Simulation summary

Crystal, Space group, Functional, Alloy formation enthalpy from the P4mm parent compounds BaTiO3 and BaSnO3 [meV per atom]
Ba2TiSnO6, No. 225, RPA@r²SCAN, -7.374